DFT results

Within DFT-HSE06, CeYbPo3 [Cmcm] is found to have a calculated band gap of 0.00 eV.

Ba₂Mg₆Ge₃ [P6̄2m] was studied in DFT-r2SCAN, where its C11 equals 80.7 GPa, its C12 equals 24.7 GPa, its C13 equals 17.7 GPa, its C33 equals 92.5 GPa and its C44 equals 32.0 GPa.

Within r2SCAN+rVV10, Ba₂GaTiTe₅ [Cmc2₁] is found to have a mean atomic volume of 33.5 A^3/atom.

Ni8Ir2Zn [C2/m] was studied in DFT-r2SCAN, where its magnetic moment per atom equals 0.57 Bohr magnetons per atom.